Simulation summary

With PBE+D3(BJ), we obtain for Cs2HgGeCl6 in Amm2 (+1.5% [001] uniaxial strain) a density of states N(E) averaged over approximately E_F ± 0.2 eV of 0.035 states/eV per atom.

With PBE, we obtain for Pt2Bi in P4/nmm a density of states N(E) averaged over approximately E_F ± 0.2 eV of 0.501 states/eV per atom.